ordered In0.75Ga0.25P0.125As0.875 (space group Pm), Si substituting for Ga (next to 3 As and 1 P), 1 in 4 | r2SCAN meta-GGA (remark: doubtful) | energy of substitution: 1.37 eV
ordered Hf0.125Ti0.875Si (space group Pm), vanadium substituting for Ti (site 7 of 7), 1 in 14 | r²SCAN+D3(BJ) (remark: doubtful: it includes the strain energy of another functional's geometry) | energy of substitution: 0.87 eV
Al (space group Fm-3m), Sn substituting for Al, 1 in 27 | r²SCAN+SOC (remark: doubtful) | energy of substitution: 1.26 eV
ordered Sn0.5Si0.5C (space group P3m1), Bi substituting for Sn (site 1 of 3), 1 in 9 | DFT-LDA (remark: doubtful: it includes the strain energy of another functional's geometry) | energy of substitution: 2.83 eV
Bi3SbTe6 (space group Cm), Zr substituting for Bi (site 1 of 3), 1 in 9 | PBE+D3(BJ) | energy of substitution: -0.97 eV
Al2 N1 P1 (space group C222), O substituting for P, under +0.8% of biaxial strain in the (110) plane (on the ordered crystal's own axes), 1 in 8 | GGA-PBE | energy of substitution: -3.42 eV
cubic Laves phase HfW2, vanadium substituting for Hf, 1 in 8 | GGA-PBEsol | energy of substitution: 1.70 eV
ordered In0.5Ga0.5Se (space group P6_3mc), Hg substituting for Ga, under -1.5% of biaxial strain in the (0001) plane, 1 in 8 | DFT-LDA (remark: doubtful: it includes the strain energy of another functional's geometry) | energy of substitution: 0.99 eV
Co1 Ni2 S4 (space group Fddd), Bi substituting for Co, 1 in 4 | RPBE (remark: doubtful: it includes the strain energy of another functional's geometry) | energy of substitution: 2.05 eV
θ-Al2O3 (space group C2/m), Ga substituting for Al (6-fold site), 1 in 12 | GGA-PBE | energy of substitution: 3.06 eV
Mo2S2SeTe (space group P3m1), Al substituting for Mo (site 4 of 4), 1 in 12 | r²SCAN+rVV10 | energy of substitution: 2.34 eV
C1 N5 Ti6 (space group P-1), F substituting for N (site 1 of 3), 1 in 10 | PET-MAD-S 1.6 (machine-learned potential) | energy of substitution: -0.32 eV
ordered W0.5Mo0.5O3 (space group P4cc), Nb substituting for Mo, 1 in 4 | PET-OMAD-S (machine-learned potential) | energy of substitution: -0.93 eV
WMoSeTe3 (space group P3m1), Br substituting for Te (site 3 of 3), 1 in 12 | rev-vdW-DF2 | energy of substitution: -0.01 eV
Au1 Na1 Te1 (space group P6_3/mmc), Sb substituting for Te, 1 in 8 | r²SCAN+rVV10 (remark: doubtful: it includes the strain energy of another functional's geometry) | energy of substitution: 0.76 eV
Pt1 Si4 Ti2 Zr1 (space group Pm), Al substituting for Si (site 1 of 4), 1 in 16 | PET-OMAD-S (machine-learned potential) | energy of substitution: 0.15 eV
Al2 C2 Ti1 V3 (space group P3m1), Cd substituting for Al (next to 6 Al and 6 V), 1 in 8 | GGA-PBEsol | energy of substitution: 0.96 eV
Mo2 S8 Ta1 Ti1 (space group Pmm2), Cl substituting for S (next to 1 Mo and 2 Ti), 1 in 32 | rev-vdW-DF2 (remark: doubtful: it includes the strain energy of another functional's geometry) | energy of substitution: -0.93 eV
ilmenite ZnSnO3, Cu substituting for Zn, 1 in 8 | MACE-MPA-0 (machine-learned potential) | energy of substitution: 2.33 eV
As3 Ga5 In1 P3 (space group Pm), Ge substituting for P (next to 3 Ga and 1 In), 1 in 6 | PET-OMat-S (machine-learned potential) | energy of substitution: 1.18 eV
ordered Mg0.125Cd0.125Zn0.75O (space group Cm), F substituting for O (site 2 of 6), 1 in 16 | GGA-PBEsol | energy of substitution: -0.09 eV
Mg2 O7 Zn5 (space group R3m), Y substituting for Mg (site 2 of 2), 1 in 6 | PET-OMAD-S (machine-learned potential) | energy of substitution: -0.77 eV
Ca1 F4 Mg1 (space group I4_1md), Au substituting for Ca, 1 in 4 | r2SCAN meta-GGA | energy of substitution: 9.94 eV
Ca1 Ge2 (space group P6_3mc), Zn substituting for Ge (site 2 of 2), 1 in 16 | PET-OMat-S (machine-learned potential) | energy of substitution: 0.69 eV